We ran r²SCAN on BaSrP4N8 (Imm2) and found that its density is 4.34 g/cm³ and its cohesive energy is 5.02 eV/atom.

We ran r2SCAN+U on CoO2H (Pnnm, #58) (ISPIN = 1) and found that its formation energy is -1.17 eV per atom.